Computed values

## MnNiPdO₆ [P312]
HSE06 results
remark: doubtful: it includes the strain energy of another functional's geometry
alloy formation enthalpy from the P3̄1m parent compounds MnPd₂O₆ and MnNi₂O₆: 6.423 meV atom⁻¹